Simulation summary

crystal & space group & theory & magnetization M [μB/atom] \\
\hline
Fe$_{12}$H$_{26}$O$_{27}$Si & Cm, #8 & r2SCAN+U+rVV10 & 0.5 \\
WCo$_{6}$Ge (tungsten cobalt germanide) & Fm-3m, #225 & DFT-r2SCAN & 0.0 \\